(001)-oriented C2TaZr surface [#123]
functional: r2SCAN
specific surface energy: 1.75 J/m^2

monoclinic Cu2GeS3
functional: r2SCAN
formation energy: -0.41 eV per atom
measured: formation enthalpy = -226 kJ/mol (298 K, EMF)

FLaSe [#194]
functional: r2SCAN
V/N: 21.2 A^3/atom

A15 GaMo3
functional: r2SCAN
crystallographic density D_x: 9.85 g cm⁻³
decomposition energy (negative if stable): -120 meV per atom
atomization energy per atom: 5.11 eV per atom
DOS(E_F): 0.44 per eV per atom